{"compound": "TiHg₄GeSe₈", "space_group": "C2", "system": "neutral Hg monovacancy (site 2 of 3), 28 atoms per supercell", "method": "r2SCAN", "mean outward shift of the defect site's first shell of neighbours [Å]": -0.303, "largest shift of a host atom [Å]": 1.266}